Computed values

At the r2SCAN meta-GGA level, interstitial hydrogen in amorphous indium gallium zinc oxide (In:Ga:Zn = 1:3:2) (q = +1, hydroxyl with O–Ga = 1.91 Å and O–Zn = 2.07 Å, next O at 2.04 Å from H) (remark: a learned potential made the glass; this method's wavenumbers just missed their lab check) shows an O-H stretching frequency in the harmonic approximation of 3616 cm⁻¹, an O–H bond length of 0.971 angstrom and a Bader charge of the hydrogen atom of 0.57 e.
At the r2SCAN meta-GGA level, H interstitial in an amorphous In-Ga mixed oxide (In:Ga = 1:2 by moles of metal) (charge +1, hydroxyl O bonded to In at 2.22, 2.24 and 2.35 Å, next O at 1.84 Å from H) (remark: a learned potential made the glass; this method's wavenumbers just missed their lab check) shows an O-H stretching frequency in the harmonic approximation of 3355 cm⁻¹, an O–H bond length of 0.984 angstrom and a Bader charge of the hydrogen atom of 0.60 e.
At the r2SCAN meta-GGA level, H interstitial in an amorphous In-Zn mixed oxide (In:Zn = 2:1 by moles of metal) (-1 charge, hydroxyl H on an O linked to Zn at 1.98, 2.19 Å and In at 2.28 Å, next O at 2.01 Å from H) (remark: a learned potential made the glass; this method's wavenumbers just missed their lab check) shows an O-H stretching frequency in the harmonic approximation of 3517 cm⁻¹, an O–H bond length of 0.976 angstrom and a Bader charge of the hydrogen atom of 0.60 e.
At the r2SCAN meta-GGA level, interstitial hydrogen in amorphous indium gallium zinc oxide (In:Ga:Zn = 2:1:3) (charge +1, hydroxyl O bonded to Zn at 2.10 Å and In at 2.24 and 2.30 Å, next O at 1.91 Å from H) (remark: a learned potential made the glass; this method's wavenumbers just missed their lab check) shows an O-H stretching frequency in the harmonic approximation of 3367 cm⁻¹, an O–H bond length of 0.984 angstrom and a Bader charge of the hydrogen atom of 0.58 e.
At the r2SCAN meta-GGA level, H interstitial in an amorphous In-Zn mixed oxide (In:Zn = 1:2 by moles of metal) (charge -1, hydroxyl O bonded to Zn at 1.99, 2.04 and 2.06 Å, next O at 2.71 Å from H) (remark: a learned potential made the glass; this method's wavenumbers just missed their lab check) shows an O-H stretching frequency in the harmonic approximation of 3604 cm⁻¹, an O–H bond length of 0.969 angstrom and a Bader charge of the hydrogen atom of 0.55 e.
At the r2SCAN meta-GGA level, interstitial H in a-InGaZnO₄ at a reduced density of 5.24 g/cm³ (in charge state +1, bonded as H–O(In)2 with O–In distances 2.02, 2.12 Å, next O 1.6 Å from H) (remark: a learned potential made the glass; this method's wavenumbers just missed their lab check) shows an O-H stretching frequency in the harmonic approximation of 3046 cm⁻¹, an O–H bond length of 0.996 angstrom and a Bader charge of the hydrogen atom of 0.62 e.
At the r2SCAN meta-GGA level, H interstitial in an amorphous In-Ga mixed oxide (In:Ga = 1:5 by moles of metal) (charge -1, as a hydroxyl whose O is bonded to Ga at 1.83 Å, with the next O 1.76 Å from H) (remark: a learned potential made the glass; this method's wavenumbers just missed their lab check) shows an O-H stretching frequency in the harmonic approximation of 3325 cm⁻¹, an O–H bond length of 0.983 angstrom and a Bader charge of the hydrogen atom of 0.59 e.
At the r2SCAN meta-GGA level, interstitial H in amorphous In-Zn oxide (In:Zn = 1:1) (charge +1, as a hydroxyl whose O is bonded to Zn at 2.04 Å, In at 2.21 Å, In at 2.25 Å, with the next O 1.6 Å from H) (remark: a learned potential made the glass; this method's wavenumbers just missed their lab check) shows an O-H stretching frequency in the harmonic approximation of 2885 cm⁻¹, an O–H bond length of 1.008 angstrom and a Bader charge of the hydrogen atom of 0.61 e.
According to r2SCAN meta-GGA, interstitial hydrogen in amorphous indium gallium zinc oxide (In:Ga:Zn = 2:3:1) (charge -1, hydroxyl O bonded to Ga at 1.90 Å and In at 2.22 and 2.54 Å, next O at 2.2 Å from H) (remark: a learned potential made the glass; this method's wavenumbers just missed their lab check) has an O-H stretching frequency in the harmonic approximation of 3557 cm⁻¹, an O–H bond length of 0.977 angstrom and a Bader charge of the hydrogen atom of 0.60 e.
At the r2SCAN meta-GGA level, interstitial hydrogen in amorphous indium gallium zinc oxide (In:Ga:Zn = 10:1:1) (in charge state -1, bonded as H–O(In)2 with O–In distances 2.11, 2.14 Å, next O 1.96 Å from H) (remark: a learned potential made the glass; this method's wavenumbers just missed their lab check) shows an O-H stretching frequency in the harmonic approximation of 3389 cm⁻¹, an O–H bond length of 0.983 angstrom and a Bader charge of the hydrogen atom of 0.61 e.
At the r2SCAN meta-GGA level, H interstitial in an amorphous In-Ga mixed oxide (In:Ga = 2:1 by moles of metal) (charge +1, hydroxyl O bonded to In at 2.12, 2.17 and 2.34 Å, next O at 1.79 Å from H) (remark: a learned potential made the glass; this method's wavenumbers just missed their lab check) shows an O-H stretching frequency in the harmonic approximation of 3108 cm⁻¹, an O–H bond length of 0.998 angstrom and a Bader charge of the hydrogen atom of 0.61 e.
At the r2SCAN meta-GGA level, H interstitial in an amorphous Ga-Zn mixed oxide (Ga:Zn = 2:1 by moles of metal) (q = +1, hydroxyl with O–Ga = 1.84 Å and O–Zn = 1.89 Å, next O at 1.74 Å from H) (remark: a learned potential made the glass; this method's wavenumbers just missed their lab check) shows an O-H stretching frequency in the harmonic approximation of 3264 cm⁻¹, an O–H bond length of 0.987 angstrom and a Bader charge of the hydrogen atom of 0.64 e.
At the r2SCAN meta-GGA level, interstitial hydrogen in amorphous indium gallium tin oxide (In:Ga:Sn = 4:1:1) (q = -1, hydroxyl with O–Ga = 2.06 Å and O–In = 2.27 Å, next O at 1.82 Å from H) (remark: a learned potential made the glass; this method's wavenumbers just missed their lab check) shows an O-H stretching frequency in the harmonic approximation of 3234 cm⁻¹, an O–H bond length of 0.991 angstrom and a Bader charge of the hydrogen atom of 0.60 e.
According to r2SCAN meta-GGA, interstitial hydrogen in amorphous indium gallium zinc oxide (In:Ga:Zn = 1:4:1) (in charge state -1, bonded as H–O(Ga)2 with O–Ga distances 1.92, 2.02 Å, next O 2.34 Å from H) (remark: a learned potential made the glass; this method's wavenumbers just missed their lab check) has an O-H stretching frequency in the harmonic approximation of 3689 cm⁻¹, an O–H bond length of 0.969 angstrom and a Bader charge of the hydrogen atom of 0.58 e.
According to r2SCAN meta-GGA, H interstitial in an amorphous Ga-Zn mixed oxide (Ga:Zn = 1:2 by moles of metal) (charge +1, hydroxyl O bonded to Ga at 1.88 Å and Zn at 1.98 and 2.24 Å, next O at 1.7 Å from H) (remark: a learned potential made the glass; this method's wavenumbers just missed their lab check) has an O-H stretching frequency in the harmonic approximation of 2987 cm⁻¹, an O–H bond length of 1.003 angstrom and a Bader charge of the hydrogen atom of 0.63 e.
According to r2SCAN meta-GGA, interstitial hydrogen in amorphous indium gallium zinc oxide (In:Ga:Zn = 2:1:2) (in charge state +1, bonded as H–O(In)2 with O–In distances 2.07, 2.17 Å, next O 1.86 Å from H) (remark: a learned potential made the glass; this method's wavenumbers just missed their lab check) has an O-H stretching frequency in the harmonic approximation of 3439 cm⁻¹, an O–H bond length of 0.979 angstrom and a Bader charge of the hydrogen atom of 0.60 e.